Simulation summary

When BiRh₄Sb₁₂ (No. 204) is calculated with r2SCAN, the NN Rh–Sb separation is 2.64 Å and the NN Bi–Sb separation is 3.47 Å. We ran r²SCAN+U on K2CuMnCl6 (I4/mmm) and found that its NN Cu–Cl separation is 2.32 Å, its NN Mn–Cl separation is 2.41 Å and its NN K–Cl separation is 3.43 Å. When PtFeZr₂Sb₂ (No. 122) is calculated with r2SCAN, the NN Fe–Sb separation is 2.64 Å, the NN Zr–Fe separation is 2.66 Å and the NN Zr–Pt separation is 2.74 Å. When PtCa₄ (No. 141) is calculated with r2SCAN, the NN Ca–Pt separation is 2.84 Å. When Ca2Pd4ZnSi3 (P-4m2) is calculated with r2SCAN, the NN Pd–Si separation is 2.37 Å, the NN Pd–Zn separation is 2.49 Å and the NN Ca–Pd separation is 3.21 Å. We ran r2SCAN on YBiRuO6 (P-31c) and found that its NN Ru–O separation is 1.94 Å, its NN Y–O separation is 2.23 Å and its NN Bi–O separation is 2.30 Å. When Zn₄Ag₃MgBa₂ (No. 115) is calculated with r2SCAN, the NN Ag–Zn separation is 2.67 Å, the NN Mg–Zn separation is 2.78 Å and the NN Ba–Ag separation is 3.47 Å. When In₃Sr₇N₂ (No. 65) is calculated with r2SCAN, the NN Sr–N separation is 2.48 Å, the dNN(In–In) is 3.28 Å and the NN Sr–In separation is 3.53 Å.